Computed values

crystal & case & method & shortest bond from adsorbate Hf to surface Ru [Å] \\
\hline
Hf(OtBu)4 adsorbed on bare Ru(0001) & associative (non-dissociative) adsorption at 0.63 nm⁻² & vdW-DF2 & 3.11 \\